| compound | symmetry | system | theory | remark | result |
|---|---|---|---|---|---|
| polar orthorhombic hafnium dioxide | Pca21 | Si_Hf–Y_Hf center | HSE06 | the host may rearrange around Si_Hf–Y_Hf(+2); shallow levels aren't counted | most positive stable net charge 2 e |
| wurtzite GaN | P63mc | interstitial Ga | HSE06 | shallow levels aren't counted | most positive stable net charge 3 e; lowest stable charge state q_min 1 e |
| 4H-carborundum | - | complex formed by a Si-on-C antisite defect and substitutional vanadium on the Si site | HSE06 | shallow levels aren't counted | most positive stable net charge 3 e; lowest stable charge state q_min -1 e |
| wurtzite aluminium nitride | - | Hf_Al–Li_Al center | HSE06 | shallow levels aren't counted | most positive stable net charge 1 e; lowest stable charge state q_min -1 e |
| quartz (silicon(IV) oxide) | P3221 | F_i | HSE06 | F_i(+1) can rearrange into a lower defect; F_i can rearrange into a lower defect; shallow levels aren't counted | most positive stable net charge 1 e |